formula; case; theory; remark; result
α-cristobalite SiO2(101) with 4.9 NH2 per nm²; etch step (*O)3Si(NH2) + HCl(g) → (*O)2SiCl(NH2) + *OH (HCl breaking the Si-O back bond), 1.63 nm² surface cell; rev-vdW-DF2//r2SCAN+rVV10; "not checked against measurements; the surface is metastable, as it has a lower form"; "reaction energy ΔEr (product relative to isolated reactants) 0.80 eV; ΔE_rxn (separated reactants → product, best site found) 0.15 eV"
unmodified NiAl (110) surface; ordered monolayer of the thiol C4H10S (R-SH → RS* + ½ H2, R = butyl), molecules packed at 4.33 per nm², 1 to a cell; rev-vdW-DF2; not checked against measurements; "reaction energy per molecule relative to the uncoated surface and gas-phase molecules (negative = favorable) -1.43 eV; grafting energy per unit area from the vapour onto the ungrafted surface (negative = favourable) -6.2 eV/nm²; bare-substrate work function 4.96 eV"